Simulation summary

tetragonal Bi2CoFeO6 (P4mm, #99) | HSE06 hybrid DFT | calculated band gap 2.64 eV